DFT results

Crystal  Symmetry  System  Method  Remark  ⁶⁹Ga isotropic hyperfine coupling [MHz]  Dipolar hyperfine coupling T(⁶⁹Ga) (A∥ = A_iso + 2T) [MHz]
wurtzite GaN  P63mc  Fe–P defect pair (Fe_Ga–P_N), charge +1, spin 2, about C3v symmetry, nucleus: Ga with 4 N at 1.96 Å, 5.58 Å from the atom with the most spin  PBEsol on HSE06 geometries  may be spin-contaminated; the isotropic part lacks core polarization  -1.79  0.07
MgO  Fm-3m  Ga–Ti defect pair (Ga_Mg–Ti_Mg), charge -1, spin 1, about C2v symmetry, nucleus: Ga with 6 O at 2.18 to 2.43 Å, part of the defect, 2.74 Å from the atom with the most spin  DD-PBE0 on HSE06 geometries  the isotropic part lacks core polarization  -346  2.68
zinc-blende AsGa  -  substitutional Ag on the Ga site, charge -1, spin 1/2, about C1 symmetry, nucleus: Ga with 4 As at 2.42 to 2.46 Å, 2.42 Å from the atom with the most spin  PBEsol on HSE06 geometries  sensitive to the k-mesh; the isotropic part lacks core polarization  -19.5  -0.62
zinc-blende GaP  F-43m  Si on Ga's site next to Te on P's site, charge +1, spin 1/2, about C3v symmetry, nucleus: Ga with 4 P at 2.36 to 2.37 Å, 7.74 Å from the atom with the most spin, mean of 6 alike  r2SCAN on HSE06 geometries  this charge is never the stable one; rough, as it's sensitive to the k-mesh; the isotropic part lacks core polarization; in a test radical the isotropic part was over 25% off the all-electron value  16.1  0.61